hybrid DFT (HSE06) gives Ru substituting for Nb in fergusonite YNbO4 [C2/c] (1 in 4) (remark: doubtful: it includes the strain energy of another functional's geometry) a substitutional energy of 7.8 eV.